AlZn3La2Ge4 (P-4m2, No. 115)
functional: r²SCAN
lightness in the CIE L*a*b* color space: 82
CIELAB a*: 0.00
colour coordinate b*: 1
colour coordinate C* (CIELAB): 1

PdHf (Cmcm, No. 63)
functional: r²SCAN
Pd quadrupolar coupling constant CQ (absolute value): 168 MHz
highest-frequency Pd NQR line: 49.5 MHz

pyroxene-type GaBiO3
functional: r²SCAN
average Bader volume of Bi: 18.7 Å^3
average Bader volume of Ga: 8.5 Å^3
average Bader volume of O: 14.1 Å^3

Co5V3 (Cmmm, No. 65)
functional: r²SCAN
average Bader volume of V: 9.4 Å^3
average Bader volume of Co: 12.7 Å^3